When the Te_{Se} defect in Mg4P2Se (space group P4/mmm) (1 out of 4) is calculated with PBE (remark: doubtful: it includes the strain energy of another functional's geometry), the ΔE_sub is 1.42 eV.
When ordered AgTiSi0.5Ge0.5 (space group Pmn2_1) is calculated with PET-OMat-S (machine-learned potential), the incompressibility is 119 GPa.
When Nb2HfO6 (space group P42/mnm) is calculated with r²SCAN, the computed min. direct gap is 0.269 eV.
We ran LDA on ordered Sc0.5In0.5N(11-20) (space group R-3m) (14.8 Å thick film) and found that its ionization energy is 4.34 eV.
When WTiO4(100) (space group I-4m2) (5.8 Å thick film) is calculated with LDA, the E_surf is 1.81 J m-2.
We ran r2SCAN+D3(BJ) on rock-salt GaAs (space group Fm-3m) (remark: doubtful) and found that its D(E) averaged from about 0.4 eV below to about 0.4 eV above EF is 0.455 states/eV per atom.
When Au substituting for Ni (next to 4 Fe, 4 Ni and 4 Pt) in MnFe2Pt4Ni5 (space group P4mm) (20% Au) is calculated with WC, the D(E) averaged from about 0.4 eV below to about 0.4 eV above EF is 0.879 states/eV per atom, the spin polarization around the Fermi energy is -40.08 %, the net μ_spin per cell is 13.64 μ_B and the max. atomic spin moment ms is 3.412 μ_B.
We ran HSE06@PBE on a free-standing 2D crystal of ordered Ge0.5Si0.5P (space group Cm) (2L) and found that its computed min. direct gap is 1.349 eV.
We ran PBE+D3(BJ) on a free-standing 2D crystal of ordered In0.5Ga0.5Se (space group P3m1) (2L) and found that its conduction band minimum below the vacuum level is 4.61 eV.
We ran r²SCAN on In3AlGa2P3As3(10-10) (space group P31m) (12.3 Å thick film) and found that its computed min. direct gap is 1.388 eV.
When a (111) film of Mg2Ge (about 11 Å thick) is calculated with PBE0@PBE, the computed Eg is 1.53 eV.
When the neutral Va_{O} defect (next to 2 Zr) in Ba2ZrSnO6 (space group P4/mmm) (30-atom simulation cell, with respect to the elemental phases) is calculated with PBEsol, the E_f is 6.52 eV.
We ran PBE on the (111) surface of L12 Pd3Sn (space group Pm-3m) (4.7 Å film) and found that its workfunction is 4.85 eV.
When the (11-20) surface of LiBiO3 (space group R-3c) (10.8 Å film) is calculated with PBEsol, the conduction band minimum below the vacuum level is 7.15 eV.
When YGaSc3InN6 (space group Cm) is calculated with PBEsol, the formation energy from the elements is -1.30 eV per atom.
When the (010) face of alumotantite (AlTaO4) (17.1 Å thick film) is calculated with PBE, the conduction band minimum below the vacuum level is 3.68 eV.